LC-ωPBE-D3(BJ)/SMD//B3LYP-D4 run on aqueous oxidation of the Si-Si bond of SiH-Si across the dimer of a nine-atom cage cut from Si(100) and capped with H (a cluster model of silicon) by peracetic acid, 3 further explicit waters, etchant at 1 mol/L, one-step oxidation (remark: this method missed its lab check) finished: ΔG of the reactant complex vs. separated reactants (25 °C) = 20.8 kJ mol⁻¹, Gibbs energy of the transition state relative to the separated reactants (2 Si-O bonds form, Si-Si breaks, O-O breaks and 4 H transfers, 25 °C) = 129.5 kJ/mol, relative Gibbs energy of the post-reaction complex (25 °C, separated reactants as zero) = -451.0 kJ mol⁻¹